Simulation summary

Formula & Space group & System & Theory & Remark & Result \\
\hline
K4CuAgSbBi & Cm & +0.5% uniaxial strain along [001] & ωB97X & - & calculated lowest direct band-gap energy E_dir 5.609 eV \\
Ag3 F1 S3 Te1 & No. 160 & - & SevenNet-l3i5 (machine-learned potential) & - & bulk elastic modulus 34 GPa \\
Hg2 Mg2 S3 Se1 & No. 166 & - & PET-OMat-S (machine-learned potential) & - & mean atomic volume 20.6 Å3/atom \\
Hf1 Ni3 P4 Pd1 Ti2 & No. 6 & at 4 GPa & DFT-HSE06 & - & electronic density of states near the Fermi level (within about 0.4 eV) 0.167 states/eV per atom \\
Ag1 Cd2 Ga1 O4 & No. 5 & - & DFT-r2SCAN & - & ρ 6.435 g cm⁻³; mean distance to the closest neighbouring atom 2.006 Å \\
O3 Sn1 Sr1 & No. 74 & - & DFT-HSE06 & - & average electron effective mass 0.31 m₀ \\
Ba1 Cr1 Nb1 O6 Sr1 & No. 216 & FM state & DFT-PBEsol & - & mean atomic volume 12.4 Å3/atom \\
Cu1 S2 Sc5 Se6 & No. 160 & - & DFT-r2SCAN & - & lattice constant a 7.738 Å; c 19.04 Å; ρ 4.169 g cm⁻³; mean distance to the closest neighbouring atom 2.502 Å \\
Hg6 Mg2 Sr1 & No. 71 & biaxial ε_∥ = +1.2%, (001) plane & DFT-PBEsol & - & electronic density of states near the Fermi level (within about 0.2 eV) 0.374 states/eV per atom; strain energy 1.004 meV atom⁻¹; mean biaxial stress (tension positive) 0.552 GPa \\
Ag4 In1 Mg5 & No. 123 & - & vdW-DF-cx & - & calculated bandgap 0.00 eV \\
S1 Sn1 Te1 & No. 6 & Pm ordering, 43% unlike pairs & OFR2 & doubtful: it includes the strain energy of another functional's geometry & E − E(Aem2 ordering) -37.77 meV atom⁻¹ \\
Fe1 Hf3 Ir2 & No. 123 & in the Hf3FeCo2 lattice & MS0 & - & electronic density of states near the Fermi level (within about 0.2 eV) 0.697 states/eV per atom; spin polarization P close to the Fermi level 21.60 %; largest atomic spin magnetic moment 1.213 μ_B \\